With r²SCAN, we obtain for CuB4O7 (space group Cmcm) a specific heat capacity at constant volume c_V (T = 298 K) of 0.676 J/g·K.
With GGA-PBEsol, we obtain for Co3 Fe1 (space group P4/mmm) a λ_ep (minority spin) of 0.76 and a transport EPC parameter in the minority spin channel of 0.92.
Calculations on Ga1 O6 Sr2 V1 (space group Fm3̄m) with HSE06 yield an ε_∞ of 5.10, a refraction index of 2.26, an optical birefringence of 0.000, a reflectance in the transparent region below the gap of 0.149 and an electronic dipole polarizability of 15.7 Å³ per formula unit.
With r2SCAN+U and HSE06, we obtain for Y2CoF8 (space group C2/m) a maximum polar-mode LO frequency ω_LO of 653 cm^-1.
With r2SCAN + SOC, we obtain for Mg2CdZn2Te5 (space group I-4m2) an intrinsic Seebeck coefficient along the a axis at 900 K of -590 μV/K and an intrinsic Seebeck coefficient along the c axis at 900 K of -854 μV/K.
With HSE06 + SOC, we obtain for holes in La2 O2 Te1 (space group I4/mmm) a thermoelectric power at 900 K and a carrier density of 1e+18 cm⁻³ of 745 μV/K, a thermoelectric power at 900 K and a carrier density of 1e+19 cm⁻³ of 547 μV/K, a thermoelectric power at 900 K and a carrier density of 1e+20 cm⁻³ of 353 μV/K and a thermoelectric power at 900 K and a carrier density of 1e+21 cm⁻³ of 170 μV/K.
With r²SCAN, we obtain for Dy2 S5 Sn1 (space group Pbam) a Dy RMS displacement per axis at 298 K of 0.082 Å, a Sn RMS displacement per axis at 298 K of 0.079 Å and a S RMS displacement per axis at 298 K of 0.082 Å.
With r2SCAN+U, we obtain for betaI-Li₂CoSiO₄ (at 600 kelvin) a lattice thermal conductivity (κ_l) along [100] of 4.5 W/mK, a phonon thermal conductivity along b of 5.0 W/mK and a κ_lat (c axis) of 5.9 W/mK.